DFT results

wurtzite gallium nitride (#186), titanium incorporated on the gallium sublattice (Ti(Ga)), charge state +1
functional: HSE06
remark: from a small supercell, whose images affect the defect strongly
minimum principal value of the onsite force-constant tensor Φii of the titanium atom: 25.6 eV/Å²
intermediate principal on-site spring constant k_mid of titanium: 28.7 eV/Å²
largest eigenvalue of the on-site force-constant matrix of Ti: 28.7 eV/Å²

zinc-blende gallium phosphide (#216), titanium incorporated on the gallium sublattice (Ti(Ga)), charge state +1
functional: r²SCAN
onsite force constant Φii of the titanium atom along any direction: 13.7 eV/Å²

zinc-blende indium phosphide (#216), titanium incorporated on the indium sublattice (Ti(In)), charge state +1
functional: r²SCAN
onsite force constant Φii of the titanium atom along any direction: 12.4 eV/Å²

wurtzite zinc oxide, titanium incorporated on the zinc sublattice (Ti(Zn)), charge state +2
functional: r²SCAN
minimum principal value of the onsite force-constant tensor Φii of the titanium atom: 30.4 eV/Å²
intermediate principal on-site spring constant k_mid of titanium: 32.7 eV/Å²
largest eigenvalue of the on-site force-constant matrix of Ti: 32.7 eV/Å²

beta-silicon nitride, titanium incorporated on the silicon sublattice (Ti(Si)), electrically neutral
functional: HSE06
remark: its small supercell probably lowers the symmetry
minimum principal value of the onsite force-constant tensor Φii of the titanium atom: 28.0 eV/Å²
intermediate principal on-site spring constant k_mid of titanium: 32.9 eV/Å²
largest eigenvalue of the on-site force-constant matrix of Ti: 39.4 eV/Å²

zinc-blende GaAs (F-43m), Ti on Ga's site, charge +1
functional: HSE06
remark: from a small supercell, whose images affect the defect strongly
onsite force constant Φii of the titanium atom along any direction: 12.3 eV/Å²

4H-silicon carbide, titanium incorporated on the carbon sublattice (Ti(C)), 4H polytype, hexagonal C site, charge state +2, Ti relaxed off-center, resembling a vacancy-interstitial pair
functional: HSE06
remark: from a small supercell, whose images affect the defect strongly
minimum principal value of the onsite force-constant tensor Φii of the titanium atom: 20.9 eV/Å²
intermediate principal on-site spring constant k_mid of titanium: 28.7 eV/Å²
largest eigenvalue of the on-site force-constant matrix of Ti: 32.6 eV/Å²

diamond cubic Si (Fd-3m), interstitial Ti, charge +1, 3 unpaired electrons
functional: PBEsol
onsite force constant Φii of the titanium atom along any direction: 12.0 eV/Å²

boron nitride (BN) (#216), titanium incorporated on the boron sublattice (Ti(B)), charge state +1
functional: r²SCAN
onsite force constant Φii of the titanium atom along any direction: 40.2 eV/Å²

indium gallium zinc oxide (ZnInGaO4) (#160), titanium incorporated on the zinc sublattice (Ti(Zn)), ordered cell, defect charge +2
functional: HSE06
remark: its small supercell probably lowers the symmetry
minimum principal value of the onsite force-constant tensor Φii of the titanium atom: 25.9 eV/Å²
intermediate principal on-site spring constant k_mid of titanium: 33.3 eV/Å²
largest eigenvalue of the on-site force-constant matrix of Ti: 33.4 eV/Å²